MS0 predicts that Sr2FeTaO6 (Fm-3m) has a maximum site-projected spin moment of 4.171 μB. r2SCAN-L predicts that trigonal Ga3Al3N4P2 (P3m1, No. 156) has an electronic DOS in a window of about ±0.4 eV centered on the Fermi energy of 0.046 states/eV per atom. rev-vdW-DF2 predicts that monoclinic AgAuS2 (C2/m, No. 12) has a Debye temperature derived from elastic moduli of 161.2 K. LAK gives Tl2NbO3F (I4mm) a hole effective mass (harmonic mean over directions) of 1.728 m_0.